Calculated properties

amorphous SiO2 surface model (OH coverage = 4.1 nm⁻²), band of the rock of CH3 bonded to N (mixed with the rock of CH3 bonded to C; the higher in wavenumber of 2 such; 3 modes per cell) at the reacting site before the step O-H* + O-Hf(NEtMe)3* → (O)2Hf(NEtMe)2* + HNEtMe (earlier: Hf(NEtMe)4 binds at O-H and loses NEtMe as HNEtMe), supercell cross-section 1.5 nm² by rev-vdW-DF2 (remark: not checked against measurements; one small patch, and a learned potential made the glass) → out-of-plane IR intensity per cell 18 km/mol